Within MACE-MPA-0 (machine-learned potential), rhombohedral Pb2ZrSnO6 in R3 is found to have an energy of formation of -2.08 eV per atom.
Within r2SCAN, Al5As2Sb3 in Cm is found to have an energy of formation of -0.38 eV per atom.
Within PBEsol, orthorhombic Ti3VC3 in Cmcm is found to have an energy of formation of -0.78 eV per atom.
tetragonal TaAg8 in I4/mmm was studied in PET-OMAD-S (machine-learned potential), where its energy of formation equals 0.20 eV per atom.
Within LDA, a two-dimensional structure of monoclinic TaWReS6 in Cm (1-layer slab) (remark: doubtful: it includes the strain energy of another functional's geometry) is found to have an energy of formation of -1.00 eV per atom.
Within r2SCAN+D4, monoclinic In2AlTeSe2 in Cm (remark: doubtful: it includes the strain energy of another functional's geometry) is found to have an energy of formation of -0.60 eV per atom.
Within PBEsol, orthorhombic ordered Ba3Hf0.5Zr1.5O7 in Amm2 is found to have an energy of formation of -3.33 eV per atom.
Within PBEsol, monoclinic Ta2NiGe in P21/m is found to have an energy of formation of -0.36 eV per atom.
Within PET-OMat-S (machine-learned potential), orthorhombic NbNiAs in Pnma is found to have an energy of formation of -0.52 eV per atom.
orthorhombic ordered HfTa0.5Nb0.5Ge in Immm was studied in vdW-DF-cx (remark: doubtful: it includes the strain energy of another functional's geometry), where its energy of formation equals -0.63 eV per atom.
Within r2SCAN, orthorhombic Fe6In2Sn3Pb in Imm2 (remark: not the ground state) is found to have an energy of formation of 0.11 eV per atom.
triclinic Rb2AgPS4 in P-1 was studied in PET-OMAD-S (machine-learned potential), where its energy of formation equals -0.77 eV per atom.
hexagonal InAu2Sb in P-6m2 was studied in MACE-MPA-0 (machine-learned potential), where its energy of formation equals -0.15 eV per atom.
orthorhombic Ca7MgC16 in Fmmm was studied in PET-OMAD-S (machine-learned potential), where its energy of formation equals 0.17 eV per atom.
monoclinic Sc5SiSe4S in C2/m was studied in PBEsol, where its energy of formation equals -1.61 eV per atom.
monoclinic VSn2TaSe8 in P2/m was studied in vdW-DF-cx (remark: doubtful: it includes the strain energy of another functional's geometry), where its energy of formation equals -0.52 eV per atom.
tetragonal LaAgMo2O8 in I-4 was studied in HSE06, where its energy of formation equals -2.18 eV per atom.
Within MACE-MPA-0 (machine-learned potential), tetragonal Ti5Ru4Al in P4/mmm is found to have an energy of formation of -0.67 eV per atom.
Within r2SCAN+rVV10+SOC, rhombohedral GaAl4N2As3 in R3m (remark: doubtful: it includes the strain energy of another functional's geometry) is found to have an energy of formation of -0.48 eV per atom.
Within HSE06, trigonal Ta3Cu2Al3 in P3m1 (remark: doubtful: it includes the strain energy of another functional's geometry) is found to have an energy of formation of -0.02 eV per atom.
Within HSE06, orthorhombic TaNbSbO7F in Amm2 is found to have an energy of formation of -2.48 eV per atom.
Within r2SCAN, monoclinic Y3Te2S2 in C2/m is found to have an energy of formation of -2.04 eV per atom.
Within LDA, trigonal AgInP2Se6 in P-31c (remark: doubtful: it includes the strain energy of another functional's geometry) is found to have an energy of formation of -0.17 eV per atom.
Within PET-MAD-S 1.6 (machine-learned potential), CsAsF4 in C2 is found to have an energy of formation of -2.58 eV per atom.
orthorhombic Fe4Co2PtNi9 in Pmmm was studied in r2SCAN, where its energy of formation equals -0.15 eV per atom.
Within PBEsol, rhombohedral Pb3CdSnS5 in R3m is found to have an energy of formation of -0.52 eV per atom.
monoclinic WHfS4 in C2/m was studied in LDA (remark: doubtful: it includes the strain energy of another functional's geometry), where its energy of formation equals -1.13 eV per atom.
Within r2SCAN+rVV10, ZrNb3Al2C2 in P3m1 is found to have an energy of formation of -0.66 eV per atom.
monoclinic Pd6Cu3AgSb2 in Cm was studied in r2SCAN (remark: doubtful: it includes the strain energy of another functional's geometry), where its energy of formation equals -0.23 eV per atom.
cubic Ca4PoTe3 in Pm-3m was studied in r2SCAN, where its energy of formation equals -1.85 eV per atom.
Within TPSS, tetragonal Ca4GeTe5 in I4 is found to have an energy of formation of -1.40 eV per atom.
Within WC, orthorhombic WVO4 in Pbcn (remark: not the ground state; doubtful: it includes the strain energy of another functional's geometry) is found to have an energy of formation of -2.26 eV per atom.